{"compound": "germanium disulphide (GeS2)", "space_group": "Cc", "method": "DFT-r2SCAN", "electronic contribution to the dielectric constant from r2SCAN": 5.80}
{"compound": "RbPaS3", "space_group": "I4/mcm", "method": "HSEsol", "V/N [Å³/atom]": 27.9}